Calculated properties

binary-encounter-Bethe (BEB) theory on G0W0 levels//ωB97X-D3(BJ) predicts that gaseous GaMe(OMe)2 (name: dimethoxo(methyl)gallium) (remark: not checked against measurements) has an electron energy at the peak of the ionisation cross section of 82 eV.

DFT-r2SCAN predicts that the (101)[010] symmetric tilt grain boundary in C11b MoSi2 (T = 0 K, tension ⊥ GB, fixed transverse cell, 30-site bicrystal, min. width 3.2 Å, GB–GB distance 15 Å, E_cut = 450 eV) has a mean lateral stress at the highest normal stress, tension positive of 10.5 GPa and a boundary-plane shear stress at maximum normal stress of 0.0 GPa.

r²SCAN+rVV10 predicts that WF6 adsorbed on bare WC(0001), ending in W (coverage 1.14 per nm², intact) (remark: at best metastable, as a reacted form is lower in r2SCAN+rVV10) has a net charge of the adsorbed species by Bader partitioning of -1.20 e and a change in surface work function due to the adsorbate of 0.71 eV.

r²SCAN molecular dynamics gives the recoil ejection of HfCl from the surface of initially bare monoclinic HfO2(-111), then modified (O replaced by 2 Cl: 1.5 per nm²) (kick along the outward normal to the group HfCl as a whole with ligands that it shared with its neighbours, which has 6 Hf-O, 1 Hf-Cl and 1 Cl-Hf bonds to the surface and whose Hf lies 2.49 Å below the highest atom, 1.31 nm² cell at 0 K, one trajectory after a recoil of 24.13 eV, the departing fragment being the kicked atoms with any ligands that hung on them, less any that have broken away) an upward displacement of the departing fragment at t = 12.79 fs of 0.59 Å, an upward displacement of the departing fragment at t = 23.01 fs of 1.03 Å, an upward displacement of the departing fragment at t = 35.84 fs of 1.55 Å, an upward displacement of the departing fragment at t = 49.49 fs of 2.05 Å, an upward displacement of the departing fragment at t = 64.42 fs of 2.57 Å and an upward displacement of the departing fragment at t = 79.08 fs of 3.03 Å.

DFT-PBEsol gives a suspended 0.83 nm diameter [111]-oriented nanowire of Co (space group #225) (periodic cell containing 31 atoms) (remark: a lower magnetic state may have been missed) a DOS at EF of 0.620 states/(eV atom).

r²SCAN+rVV10 gives a single Nb adatom on Rh(110) (remark: this method missed its lab check on metal adatoms; the adatom is metastable, as it's lower once it enters or rearranges the surface; the slab's magnetism may be an artefact) an adsorption energy relative to the free atom (negative = bound) of -7.359 eV.

DFT-PBEsol predicts that the band of the rock of CH3 bonded to N (mixed with the antisymmetric N-C stretch of CH3 bonded to N; the 3rd highest in wavenumber of 3 such; 2 modes per cell) at the reacting site before the step NMe2* → MeN=CH2* + H* (earlier: NMe2 is adsorbed alone) on bare Ru(0001) surface (cell covering 1.0 square nanometres) (remark: not checked against measurements) has an absolute IR intensity A per cell (E-field perpendicular to the surface) of 0.0 km/mol.

DFT-r2SCAN predicts that an In atom (bonded to 5 O and 1 H; to 6 O without the defect; 2.13 Å from the defect) at an O vacancy holding one H (charge +1; as H on metal; the missing O was bonded to 2 In and 2 Zn; nearest metals Zn at 1.9 Å, In at 2.1 Å, In at 2.2 Å, Zn at 2.3 Å and Zn at 3.0 Å) in a-InZnO (In:Zn = 1:1) (remark: not checked against measurements; a learned potential made the glass; without the cell's charged background, about 0.2 eV higher per unit of positive charge; with the core hole its sign may differ) has an initial-state In 1s binding energy relative to the average for indium in the defect-free film of -0.02 eV and an initial-state contribution to the In 1s binding energy shift, referenced to the same atom with no defect present of 0.38 eV.

optB88-vdW//rev-vdW-DF2 predicts that the reaction Si2H6* → SiH3SiH2* + H* on Si-terminated C54-TiSi2(111) precovered with 5.9 I per nm² (1.36 nm² cell) (remark: the same calculation in rev-vdW-DF2 missed its lab check on clean surfaces' barriers; the layer has a lower arrangement that the search missed; the surface itself rearranges; the layer rearranges into a higher form than its reference, and a lower one may exist; any barrier to entering the layer is left out) has an apparent activation energy relative to the gas-phase reactant of 0.25 eV.

rev-vdW-DF2//r²SCAN+rVV10 predicts that the reaction GaCH3(g) + H* → GaH(CH3)* (insertion in a surface bond) at a surface Ge atom on hydrogen-covered germanium (111) surface (cell cross-section 1.25 nm² parallel to the surface) (remark: not checked against measurements) has an activation energy from the adsorbed state of 0.35 eV, an energy of the transition state above the separated reactants of 0.11 eV, a reverse activation barrier Ea(rev) of 1.34 eV and an Ea,overall (largest energy increase from any state to a later one) of 0.35 eV.

DFT-PBEsol predicts that a single Mg atom adsorbed on clean TiN(100) (no reaction with the surface) (remark: the same calculation in r2SCAN+rVV10 missed its lab check) has an E_bind vs. free atom (> 0 if bound) of 0.72 eV.

HSE06 on r²SCAN geometries predicts that an O atom (bonded to 1 In and 2 Ga at 1.90 to 2.09 Å) in a-InGaO (In:Ga = 1:2) (pristine structure from quench run 4) (remark: such values missed their lab check; a learned potential made the glass) has a NQCC C_Q for ¹⁷O of 5.43 MHz.

DFT-r2SCAN gives an O atom (bonded to 1 In and 2 Ga; 3.44 Å from the defect) at interstitial H (charge -1; as a hydroxyl; nearest metals Ga at 2.5 Å, Ga at 2.7 Å, In at 2.7 Å, In at 2.7 Å and Zn at 2.8 Å) in amorphous phase of In-Ga-Zn-O with 1:4:1 cation stoichiometry (remark: not checked against measurements; a learned potential made the glass; metals trap two of the electrons, and in HSE06 such forms are almost never as stable as charge +1; includes a lasting rearrangement of the glass; without the cell's charged background, about 0.2 eV higher per unit of positive charge; with the core hole its sign may differ) an initial-state O 1s binding energy relative to the average for oxygen in the defect-free film of 0.33 eV and an initial-state contribution to the O 1s binding energy shift, referenced to the same atom with no defect present of -0.55 eV.

ωB97M-V/SMD//B3LYP-D4 predicts that the aqueous cleavage of the Ge-Ge bond of GeH(GeH3)2-GeH3 (a cluster model of germanium) by HF with H3O⁺ (3 further explicit waters, etchant at 1 mol/L, its parts already together, an alternative to the lowest path found, direct path with no adduct) (remark: this method missed its lab check; a structure keeps a stray imaginary mode; ωB97M-V's barriers for Ge and SiGe are far above those from measured etch rates) has a free energy of activation ΔG_act (25 °C, max. rise from reactants or any prior minimum) of 185.6 kJ/mol.

rev-vdW-DF2 predicts that a bilayer of GaSe-type GaInTe2 (Te-In-Ga-Te from the bottom) on GaSe-type GaInTe2 (Te-Ga-In-Te from the bottom) sliding from AbbA BccB to AbbA CaaC stacking (stacking written from the bottom layer up, anion sites capitalized) (remark: not checked against measurements) has a lattice const. (fixed to the 1L value) of 4.205 Å, a change in the vacuum-to-vacuum electric potential difference, top minus bottom of 71.4 mV, a switchable 2D polarisation (half the magnitude of the change in vertical dipole per unit area) of 0.316 pC/m, a monolayer C11^2D of 49.5 N/m and a monolayer C12^2D of 11.6 N/m.

B3LYP-D4/C-PCM with no outer waters gives aqueous [Ca(C2H4O7P2)(H2O)5]²⁻ (pentagonal bipyramidal, singlet, ligand bound by 2 phosphoryl O, protonated at alcohol O; ligand, in any protonation state: 1-hydroxyethane-1,1-diphosphonate) a shortest phosphoryl O–Ca bond of 2.361 Å, a longest Ca–O(phosphoryl) bond length of 2.373 Å, a shortest bond distance between calcium and an aqua ligand of 2.397 Å and a max. calcium–water bond length r(Ca–Ow) of 2.520 Å.

rev-vdW-DF2 with HSE06 band edges predicts that a Sr_In center in In3AlAs4 (space group #215) (atomically ordered alloy, each species in equilibrium with its pure elemental phase) (remark: not checked against measurements) has an E_form (EF at midgap) of 0.34 eV and a stable charge state q at midgap EF of 0.00 e.

PW6B95-D3(BJ)//ωB97X-D3(BJ) predicts that the protolytic cleavage of a ligand from RhCl(PF3)2 by CH3CH(CH3)OH yielding Rh(CH3CH(CH3)O)(PF3)2 and HCl in the gas phase (remark: the same calculation in ωB97M-V missed its lab check on transition metals' reaction enthalpies) has a reaction enthalpy ΔHr (298 K) of 76.4 kJ/mol.

RPBE at r²SCAN's lattice gives F_O-N_O in A-La2O3 (charge state -2, on 6-fold and 4-fold coordinated O sites, C1 symmetry) an average distance between the defect N and its 2 neighbouring La atoms in a supercell of 70 lattice sites sampled at a single k-point of 2.288 Å and an average distance between the defect F and its 3 neighbouring La atoms in a supercell of 70 lattice sites sampled at a single k-point of 2.751 Å.

r²SCAN+rVV10 on rescaled r²SCAN geometries predicts that a F_i center in Pd (space group #225) (lowest-energy site, F coordinated by 4 Pd, F from HF with H2 released) (remark: not checked against measurements; run without spin, though r2SCAN would give the crystal moments) has a dissolution energy neglecting zero-point vibrations of 3.81 eV and an energy of dissolution (r2SCAN ZPVE included) of 3.75 eV.

r²SCAN+rVV10 gives the reaction Si-O + HCl → Si-Cl + H-O of one molecule with one Si-O bond in amorphous SiO2 of low density (at one 1.63 Å bond picked as typical, with the attacked Si bonded to 4 O, and the leaving O to 2 Si at an angle of 127° to the bond) (remark: this method missed its lab check on reaction energies; the glass is a bond-switching model) a Gibbs free energy of reaction at 25 °C with each gas at 1 bar of 1.65 eV, a Gibbs free energy of reaction at 400 °C with each gas at 1 bar of 2.20 eV and a Gibbs free energy of reaction at 900 °C with each gas at 1 bar of 2.89 eV.

DFT-HSE06 predicts that N_O-V_Ga in β-Ga2O3 (space group #12) (Ga site with 4 O neighbours at a mean 1.84 Å and O site with 3 Ga neighbours at a mean 1.87 Å, magnetic moment 1 μ_B at q = +1 and 2 μ_B at q = 0, metastable configuration at q = +1) (remark: it has rearranged away from the named sites; the same atoms are lower as another defect; one charge is never the lowest (negative U); from an extrapolated curve; such values missed their lab check) has a ΔE_rel at q = 0, initial geometry q = +1 of 3.99 eV.

RPBE//rev-vdW-DF2 gives the reaction Co(CH2CHCH2)(CO)3* → Co(CO)3* + CH2CHCH2* on the Co/Si termination of CoSi(100) precovered by Cl at 6.4 per nm² (1.56 nm² of surface per periodic cell) (remark: the surface itself rearranges; the layer rearranges into a higher form than its reference, and a lower one may exist; only an estimate, as no saddle converged; the reactant is unbound in this method, so this means little) an intrinsic activation energy of the surface step, from the adsorbed reactant of 1.58 eV.

DFT-HSE06 gives As on Sn's site in free-standing monolayer 1T-SnSe2 (remark: such values missed their lab check) an ε(0/+1) − Ev of 0.49 eV, an Ec − ε(0/+1) of 1.04 eV, a position of the +1/0 defect transition level relative to E_vac of -6.09 eV, an ε(−1/0) − Ev of 0.89 eV, an Ec − ε(−1/0) of 0.63 eV and a position of the 0/-1 defect transition level relative to E_vac of -5.69 eV.